DFT results

r2SCAN+rVV10 gives H2 adsorbed on a free monolayer of WS2 (coverage 0.72 per nm², intact) a shortest nonbonded H···S distance between adsorbate H and surface S of 3.39 angstrom and a largest Δr(H–H) upon adsorption of 0.002 angstrom.